Simulation summary

Crystal; Symmetry; Method; Remark; Energy of mixing from LiSbS2 and LiSbSe2 in the C2/c structure [meV/atom]
LiSbSeS; Cc; HSE06; doubtful: it includes the strain energy of another functional's geometry; 4.005